[DFT (r2SCAN)] GaLuO₃ in R3̄c, no. 167: theoretical Eg = 4.65 eV
[rev-vdW-DF2] (001) InPt₄ surface in Imma, no. 74, 6.9 Å thick film: workfunction = 4.93 eV